| Compound | Space group | System | Functional | Calculated smallest valence-to-conduction band gap at the same k-point [eV] | experimental value |
|---|---|---|---|---|---|
| GeBi2Te4 | - | sheet | PBEsol | 0.675 | - |
| TiWO5 | Cc | +2.4% biaxial strain in the (100) plane, other dimensions held | PBE | 2.454 | - |
| SnSi5 | No. 156 | - | MS2 | 0.963 | - |
| α-lead fluoride | - | biaxial ε∥ = +1%, (010) plane | HSE06@PBE | 5.788 | unstrained PbF2 (cubic, Fm-3m): band gap = 5.0 eV |